First-principles data

Calculations on BaTmPuO6 [P-31c, no. 163] with r2SCAN yield an electron DOS effective mass of 14 mₑ, an effective conduction band density of states (300 K) of 1.2e+21 cm^-3, a splitting between the lowest CB and the next like-spin CB of 0.00 eV, a spin splitting between the conduction band edges of 0.16 eV, an effective hole mass of 3.9 mₑ and a density-of-states mass m_d* for holes of 2.5 mₑ.

Calculations on LaGaSi [Pmma] with r2SCAN yield a 4p-projected electron count per Ga site in the occupied bands of 2.2, an occupied Ga 4p band center relative to the Fermi level of -2.92 eV, a 3p-projected electron count per Si site in the occupied bands of 2.8 and an occupied Si 3p band center relative to the Fermi level of -3.56 eV.

With r2SCAN, we obtain for Nb3Te2 [P21/m] an average net Bader charge per Nb atom of 0.57 e and an average net Bader charge per Te atom of -0.85 e.

Calculations on La2Pt6Si [P-3m1, no. 164] with r2SCAN yield a reflectance at a wavelength of 450 nm of 51 %, a reflectance at a wavelength of 550 nm of 53 %, a reflectance at a wavelength of 633 nm of 53 % and a reflectance at a wavelength of 650 nm of 53 %.

With r²SCAN+rVV10, we obtain for Cs6OS2 [P2_1/c, no. 14] an electron DOS effective mass of 0.45 mₑ, an effective conduction band density of states (300 K) of 7.6e+18 cm^-3, a ΔE to next CB of 0.34 eV, an effective hole mass of 3.6 mₑ, a density-of-states mass m_d* for holes of 8.3 mₑ and an effective valence band density of states (300 K) of 6e+20 cm^-3.

With r2SCAN, we obtain for Hf3Ge2P [Immm, no. 71] an elastic modulus c44 of 48.0 GPa, an elastic modulus c55 of 134 GPa and an elastic modulus c66 of 52.3 GPa.

Calculations on Ag3Zn2 [C2/c, no. 15] with r2SCAN yield an Ag 4d projected DOS at the Fermi level (states/eV per Ag atom) of 0.037 and a Zn 3d projected DOS at the Fermi level (states/eV per Zn atom) of 0.005.

Calculations on Ca2CdO2Cl2 [C2/m, no. 12] with r2SCAN yield an elastic modulus c11 of 108 GPa, an elastic modulus c12 of 30.3 GPa, an elastic modulus c13 of 41.0 GPa, an elastic modulus c22 of 91.4 GPa, an elastic modulus c23 of 39.0 GPa and an elastic modulus c33 of 79.6 GPa.

Calculations on Pb4SeBr6 [Imm2, no. 44] with r²SCAN+rVV10 yield an average Bader volume of Pb of 25.4 Å3, an average Bader volume of Se of 34.6 Å3 and an average Bader volume of Br of 33.3 Å3.

With r2SCAN, we obtain for Ca2NiIr4Ge3 [P-4m2, no. 115] (remark: metallic, and in good metals electrons carry most of the heat) a K/G of 3.00, a compressional wave velocity of 4.58 km/s, a transverse sound velocity of 2.20 km/s, an average elastic wave velocity v_m of 2.48 km/s, a T_Debye of 284 K and a κ_min of 0.74 W/m-K.

Calculations on Ca4Ta6O19 [I23, no. 197] with r²SCAN shifted to the HSE06 gap yield a static index of refraction (electronic only) of 1.99, an electronic part of the relative permittivity (ε_el) of 3.97, a refractive index at 589 nm of 2.04, a ν_d of 31, an energy at which direct absorption first reaches 1 per micrometre of 4.55 eV and a calculated E_onset − E_g of 0.23 eV.

Calculations on Ac3O4I [P4/mmm] with r²SCAN shifted to the HSE06 gap yield a refractive index at 589 nm (E ⊥ c) of 2.09 and a refractive index n_c at 589 nm of 2.03.

With r²SCAN+rVV10, we obtain for C7H6BFO2 [P-1, no. 2] an energy above hull (E_hull) of 257 meV per atom, a cohesive energy of 5.27 eV/atom and a ρ_calc of 1.59 g cm⁻³.

Calculations on BaAg2SiSeS3 [P1, no. 1] with r²SCAN shifted to the HSE06 gap yield a n(589 nm) at 42° from the a axis of 2.45, a n(589 nm) at 49° from the b axis of 2.57 and a n (λ = 589 nm, E at 56° to c) of 2.59.

Calculations on Sr2MnWO6 [C2/m, no. 12] with r²SCAN+U yield a magnetization M of 0.00 μB/atom.

Calculations on FePt3O8 [P6_3mc, no. 186] with r2SCAN yield a calculated bandgap of 0.00 eV.